Within hybrid DFT (HSE06), Fr2AgAuCl6 (I4/mmm) is found to have a formation energy of -1.2 eV/atom.
γ-WO3 was studied in WC (remark: doubtful: it includes the strain energy of another functional's geometry), where its formation energy equals -2.2 eV/atom. As measured, it has a formation enthalpy of -842.7 kJ/mol (monoclinic, 298 K).